{"compound": "the aqueous conversion of [TaO(C2H4NO2)2(OH)(H2O)] (distorted pentagonal bipyramidal, singlet, ligand bound by 2 amine N and 2 carboxyl O) to [TaO(C2H4NO2)(C2H5NO2)(OH)2] (octahedral, singlet, ligand bound by 1 amine N and 2 carboxyl O, protonated at amine N)", "system": "balanced by liquid water; ligand, in any protonation state: glycinate", "method": "LC-ωPBE-D3(BJ)/SMD//B3LYP-D4 with no outer waters", "remark": "not checked against measurements", "Gibbs energy change under standard-state conditions at 25 °C [kJ mol⁻¹]": 6.2}
{"compound": "reaction Al(CH3)* → Al* + CH3* on Al-terminated Al3Ta(110)", "method": "RPBE//rev-vdW-DF2", "forward activation barrier from the adsorbed reactant [eV]": 0.62}
{"compound": "otherwise H-passivated Ge(110) surface", "system": "reaction PH3(g) → PH2* + H* (dissociative adsorption) at two bonded surface atoms (bare Ge and bare Ge), 1.36 nm² cell", "method": "HSE06-D3(BJ)//r2SCAN+rVV10", "remark": "r2SCAN+rVV10 missed its lab check on barriers", "energy barrier measured from the adsorbed state [eV]": 0.93, "transition-state energy relative to the separated reactants [eV]": -0.08, "activation energy of the reverse reaction [eV]": 1.68}
{"compound": "monoclinic hafnium oxide", "space_group": "P21/c, no. 14", "system": "interstitial palladium atom (Pd_i)", "method": "HSE06 hybrid DFT", "remark": "this charge state isn't settled", "closest palladium–oxygen distance, charge state +3 [angstrom]": 1.96, "closest palladium–oxygen distance, charge state +2 [angstrom]": 1.98, "closest palladium–oxygen distance, charge state +1 [angstrom]": 2.10, "closest palladium–oxygen distance, charge state 0 [angstrom]": 2.07, "closest palladium–oxygen distance, charge state -2 [angstrom]": 2.13}